gas-phase reaction NH2CH2CH2NH2 → CH2CH2NH2 + NH2 by optB88-vdW//PBE0-D3(BJ) (remark: not checked against measurements) -> 298 K enthalpy of reaction 347.3 kJ/mol
a C vacancy near the interface of SiO2 on 4H-SiC(11-20), 0.8 Å into the 4H-SiC from interface 2, at a site bonded to 1 O + 3 Si, Fermi level at the VBM of 4H-SiC, against graphite by HISS (remark: one site in one model; not checked against measurements) -> E_form(q = -1) 4.49 eV, E_form(q = -2) 8.69 eV
breakup of the free negative ion AsH2(SiH3)⁻ into AsH(SiH3)⁻ and H fragments by ωB97M-V//ωB97X-D3(BJ) (remark: not checked against measurements; the ion is at best metastable) -> reaction energy for dissociation at 0 K 0.91 eV
TiC [Fm-3m], Au migration by the interstitial mechanism by optB86b-vdW on r²SCAN geometries (remark: not checked against measurements) -> activation energy for migration in three dimensions 4.24 eV, highest saddle-point energy along the Au diffusion path relative to bulk Au 11.78 eV, energy of the true interstitial relative to the lowest-energy configuration, in which it occupies a host site 3.89 eV, interstitial migration energy E_m along a path that never takes a substitutional site 0.68 eV